First-principles data

| compound | case | theory | remark | segregation energy at the most stable site, relative to an interstitial site in bulk CoSi (negative = favourable) [eV] |
|---|---|---|---|---|
| F interstitial at the B20-CoSi(001)/Ti(0001) CSL interface | Γ = 1/1.15 atoms/nm², 6:15 interface supercell, twisted by 0°, Ti lattice strained 3.4% and -0.5% | RPBE | not checked against measurements; an idealized interface, with no sites tried inside the Ti; the partner has distorted; a lower, rearranged form isn't counted; the interface was relaxed in a higher electronic state | -5.98 |